DFT results

* hexagonal Be4Se3S (P63mc): DFT-HSE06 calculated Eg^dir 4.30 eV, ρ 3.87 g/cc, signed distance to the hull of all other phases (positive above) 15 meV atom⁻¹